PBEsol on HSE06 geometries predicts that the Ca(Al)–C(O) complex in α-Al₂O₃ (charge -1, spin 1, about C1 symmetry, nucleus: Al with 5 O at 1.86 to 2.01 Å and 1 C at 1.94 Å, 1.94 Å from the atom with the most spin) has a quadrupole coupling eQVzz/h of ²⁷Al of -9.67 MHz and a net spin on the atom (in its Voronoi cell) of 0.052 electrons. DD-PBE0 on HSE06 geometries gives Ge on Al's site next to Y on Al's site in wurtzite AlN [P63mc] (charge 0, spin 1/2, about C1 symmetry, nucleus: Al with 4 N at 1.87 to 1.89 Å, 3.17 Å from the atom with the most spin) (remark: this charge is never the stable one) a quadrupole coupling eQVzz/h of ²⁷Al of 1.64 MHz and a net spin on the atom (in its Voronoi cell) of 0.014 electrons.